ZnInGaO4 in R3m, Al_In center, modeled as ordered, uncharged defect / PBEsol (remark: its small supercell probably lowers the symmetry) / on-site force constant of Al (softest direction) 10.3 eV/Å² / on-site force constant of Al (intermediate direction) 13.8 eV/Å² / on-site force constant of Al (stiffest direction) 13.9 eV/Å²
α-quartz SiO2(10-10) with 7.6 vicinal silanols per nm², band of the O-H stretch of weakly hydrogen-bonded OH bonded to Si (5 modes per cell), A_cell = 1.3 nm² / rev-vdW-DF2 (remark: not checked against measurements) / infrared intensity (per cell, field normal to the surface) 39 km/mol